- CsRbBa2I6 in Pmn21: vdW-DF-C09 (remark: doubtful: the result may have an error that comes from the set-up or the analysis) electron effective mass m* 0.52 mₑ
- monoclinic SnPtS2Se2 in C2/m, monoclinic: PBE+D3(BJ) (remark: doubtful: the gap is so narrow that the bands may be inverted) electron effective mass m* 0.43 mₑ
- double perovskite Ba2CaMoO6: DFT (PBE) (remark: doubtful) electron effective mass m* 0.87 mₑ
- PbGa2O4 in Ama2: DFT-LDA (remark: doubtful) electron effective mass m* 1.11 mₑ
- Janus SnSSe in P3m1: PBE+D3 electron effective mass m* 0.32 mₑ
- monoclinic NaAg2In3S6 in C2/m, monoclinic: DFT (PBEsol) (remark: doubtful) electron effective mass m* 0.37 mₑ
- trigonal MoSeTe in P-3m1, trigonal, sheet, 2 layers: PBE+D3(BJ) electron effective mass m* 0.60 mₑ
- rhombohedral ScInGa2O6 in R3, rhombohedral: DFT (r2SCAN) electron effective mass m* 0.31 mₑ
- CdSnSiGeO7 in P1: PBE+D3(BJ) electron effective mass m* 0.29 mₑ
- Sb4S3Te3 in Cm: revPBE+D3 electron effective mass m* 0.22 mₑ
- monoclinic CdZnCl4 in C2/m, monoclinic: DFT (PBEsol) electron effective mass m* 0.36 mₑ
- triclinic SnGeSi2O8 in P1, triclinic: rSCAN electron effective mass m* 0.65 mₑ